Formula & Space group & System & Functional & Remark & Result \\
\hline
PtCoO2 & R-3m & (11-20) surface plane, 8.4 Å film & DFT (LDA) & doubtful: it includes the strain energy of another functional's geometry & surface energy γ 2.20 J/m² \\
Zr5Al2C3 & C2/m & neutral interstitial boron, 30-atom cell & DFT (PBE) & - & DOS within ~0.4 eV of E_F 0.298 states/eV per atom \\